r2SCAN+rVV10//rev-vdW-DF2 run on Rh(C2H4)(CO)2 adsorbed on Rh(111) (remark: the same calculation in rev-vdW-DF2 missed its lab check; the slab's lower magnetic state isn't used) finished: E_form using solid Rh and CH₄, H₂O and H₂ gases as references = 3.73 eV
rev-vdW-DF2 run on MoCl adsorbed on Mo(110) already carrying 7.1 N adatoms per square nanometre, lateral cell area: 1.12 nm² (remark: this method missed its lab check on clean surfaces) finished: formation energy w.r.t. Mo(s) + HCl(g) + H₂(g) = -0.98 eV, E_ads − E_ads(clean surface), positive if weaker = -0.25 eV
rev-vdW-DF2 run on CCHCC adsorbed on Ru(10-15) (remark: this method missed its lab check) finished: formation energy w.r.t. CH₄(g) + H₂(g) = 4.18 eV
r2SCAN+rVV10//rev-vdW-DF2 run on Ir(111) with adsorbed CCHCO (remark: the same calculation in rev-vdW-DF2 missed its lab check) finished: formation energy E_f with respect to gaseous CH₄, H₂O and H₂ = 3.87 eV
r2SCAN meta-GGA run on chlorine interstitial defect in a-In-Ga-O, In/Ga = 1/5, site where it sits as a chloride ion in charge state -1, Cl bonded to Ga at 2.51 Å and In at 2.64 Å, EF at the CBM, relative to ½Cl₂ (remark: a learned potential made the glass; not checked against measurements; one site in one model) finished: formation energy at charge -1 = -0.70 eV
DD-PBE0 run on amorphous InGaZnO₄ (quenching rate = 3 K/ps) with one O atom replaced by F, mean over sites, Fermi level at the conduction band minimum, against ½F₂ and ½O₂ (remark: a learned potential made the glass; not checked against measurements; some sites trap no further electrons; some of its traps are shallow in r2SCAN, and may ionise in a larger cell) finished: formation energy at charge -1 = 0.29 eV
r2SCAN+rVV10//rev-vdW-DF2 run on CH2C(CH2)NH2 adsorbed on Mo/N-terminated β-Mo2N(001) (remark: the same calculation in rev-vdW-DF2 missed its lab check; the program warned about an electronic state) finished: formation energy E_f with respect to gaseous CH₄, NH₃ and H₂ = 1.34 eV
r2SCAN+rVV10//rev-vdW-DF2 run on Ru(acac)2(CO) adsorbed on Al-terminated RuAl(100), acac: acetylacetonate (remark: the same calculation in rev-vdW-DF2 missed its lab check; some starts fell apart, so it may be short-lived) finished: E_form using solid Ru and CH₄, H₂O and H₂ gases as references = 8.99 eV